Computed values

- the reaction Ir(hfac)(CO)2* → Ir(CF3C(O)CC(CF3)O)(CO)2* + H* on Ir(111) precovered with 5.6 NH per nm², 1.61 nm² cell, hfac: hexafluoroacetylacetonate: harmonic transition-state theory on r2SCAN+rVV10//rev-vdW-DF2 (remark: the same calculation in rev-vdW-DF2 missed its lab check on clean surfaces' barriers; the layer rearranges into a lower form than its reference; the layer has a lower arrangement that the search missed; the barrier may be too high, as the path starts above the reactants' lowest state; counts from the reactant's rearranged layer; the top may be too high, as its layer is in a higher form than the reactant's; the search may have missed a lower arrangement of the layer; may be too fast, as any rise to the separated fragments isn't counted) log10 k_f(200 °C) in s⁻¹ -4.2, log10 k_f(300 °C) in s⁻¹ -1.2, log10 k_f(400 °C) in s⁻¹ 0.9
- CF3C(O)CCOH* → CF3C(O)CCO* + H* on Rh(100): harmonic transition-state theory on optB88-vdW//rev-vdW-DF2 (remark: the same calculation in rev-vdW-DF2 missed its lab check on barriers) log10 k_f(200 °C) in s⁻¹ 2.1, log10 k_f(300 °C) in s⁻¹ 4.1, log10 k_f(400 °C) in s⁻¹ 5.5, log10 k_b (s⁻¹ per site, unit coverages) at 300 °C 2.8, common logarithm of the reaction probability per molecule striking the surface from the gas at 300 °C 0.0
- surface reaction Si2H6(ads) + F(ads) → SiH3SiH2(ads) + HF(ads) on Mo(110) bearing 7.1 preadsorbed F per nm², simulation cell of 1.12 nm² in the surface plane: harmonic transition-state theory on rev-vdW-DF2 (remark: this method missed its lab check on clean surfaces' barriers; the layer rearranges into a higher form than its reference, and a lower one may exist; an adsorbate has partly split; an adsorbed state may be short-lived; it may split as it lands; the barrier may be far too high, as the path may not begin at the reactant's lowest pose) log10 k_fwd (s⁻¹ per site, unit coverages) at 200 °C -14.2, log10 k_fwd (s⁻¹ per site, unit coverages) at 300 °C -9.4, log10 k_fwd (s⁻¹ per site, unit coverages) at 400 °C -6.0
- reaction Ru(C6H6)(tmm)* + O* → Ru(cyclo[CCHCHCHCHCH])(tmm)* + OH* on Ru(0001) precovered with 10.1 O per nm², 1.59 nm² cell, tmm: trimethylenemethane: harmonic transition-state theory on RPBE//rev-vdW-DF2 (remark: only an estimate, as no saddle converged; may be too fast, as any rise to the separated fragments isn't counted) log10 k_fwd (s⁻¹ per site, unit coverages) at 200 °C 0.5, log10 k_fwd (s⁻¹ per site, unit coverages) at 300 °C 2.7, log10 k_fwd (s⁻¹ per site, unit coverages) at 400 °C 4.3